DFT results

quartz (silicon dioxide) (No. 154), substitutional iridium impurity at the silicon site, net spin moment: 2 μB for charge -3, 1 μB for charge -4 | DD-r²SCAN (remark: the spin is unsure; an unsure charge correction; such values missed their lab check) | emission linewidth at 0 K for hole capture by the -4 charge state: 0.59 eV
a-InGaZnO$_4$ (6.9 OH/nm²), surface Zn atom (bonded to 3 O, and to S of the adsorbate; 3.3 Å below the adsorbate-free surface's top heavy atom) beside reacted H2S (split into SH (on Zn) and H (on O)), surface coverage 0.86 nm⁻² | r²SCAN ΔSCF on r²SCAN+rVV10 geometries (remark: its lab check passed, but had no case like this; one small patch, and a learned potential made the glass; the surface is metastable, as it has a lower form; other products may be lower) | XPS chemical shift of Zn 2p3/2 from the substrate component: 0.07 eV | initial-state contribution to the Zn 2p3/2 core-level shift relative to the substrate peak: 0.22 eV | final-state (screening) contribution to the Zn 2p3/2 binding energy shift from the substrate line: -0.15 eV